aminated monoclinic HfO2(001), with 3.8 bridging NH2 and 3.8 bridging OH per nm², F atom (bonded to Si; one of 2 alike) of intact adsorbed SiF4, coverage 0.95 per nm² by HSE06 ΔSCF on r²SCAN+rVV10 geometries (remark: not checked against measurements; the surface is metastable, as it has a lower form) -> core-level F 1s binding-energy shift (relative to F bonded to Si in gaseous SiF4) -4.65 eV